Simulation summary

Rh6MoW in P-6m2
functional: vdW-DF2
density of states within about 0.2 eV of the Fermi level: 0.837 states/eV per atom

Al4RhMo3 in Cmmm, constrained to the Ru3RhAl4 lattice
functional: HISS
density of states within about 0.2 eV of the Fermi level: 0.377 states/eV per atom

rutile-type ruthenium dioxide, -0.75% equibiaxial strain in (001)
functional: WC
density of states within about 0.2 eV of the Fermi level: 0.568 states/eV per atom

Rh2YCa in Fm-3m
functional: GGA-PBEsol
density of states within about 0.2 eV of the Fermi level: 0.356 states/eV per atom
mean Fermi velocity: 7.823 10⁵ m/s
Drude plasma energy (mean over directions): 5.675 eV
resistivity times mean free path, ρλ (mean over directions): 12.52 10⁻¹⁶ Ω m²

AlIn4As3Sb2 in R3m, -1.5% equibiaxial strain in (0001)
functional: r²SCAN+rVV10+SOC
density of states within about 0.2 eV of the Fermi level: 0.017 states/eV per atom

PbZnAs2 in R3m
functional: HSE
density of states within about 0.2 eV of the Fermi level: 0.056 states/eV per atom

Au2Pd3Mg in P-3m1, constrained to the MgPd3Cu2 lattice
functional: HSEsol
density of states within about 0.2 eV of the Fermi level: 0.142 states/eV per atom

tin diselenide (SnSe2) in P63/mmc
functional: rVV10
density of states within about 0.2 eV of the Fermi level: 0.478 states/eV per atom
energy relative to the octahedral (1T) structure: 174.5 meV/atom